Calculated properties

Task: estimate the DFT-HSE06 result for GaAl2P3 (Imm2) (+1% uniaxial strain along [100]).
Answer: theoretical smallest direct gap 2.669 eV

Q: What does DFT-r2SCAN give for Mo5Ge2Si3 (P4/mmm)?
A: The volume is 14.4 Å³ per atom.

Task: estimate the rMS-RPBEl result for AgCd2InSe2S2 (Fmm2).
Answer: volume 27.4 Å³ per atom

Q: What does DFT (LDA) give for B4N3P (Cm) (remark: doubtful: it includes the strain energy of another functional's geometry)?
A: The energy of formation is -0.87 eV per atom.